Simulation summary

crystal	theory	remark	result
Nd (0001) (P6₃/mmc) on top of RbTmO₂ (0001) (R-3m)	r2SCAN+rVV10	-	shortest distance across 4.29 Å; interface dipole 1.81 eV
CoIn2 on 4H-SiC(000-1)	r2SCAN with HSE06 band edges	this method failed its lab check	electron barrier 2.06 eV; hole barrier 1.07 eV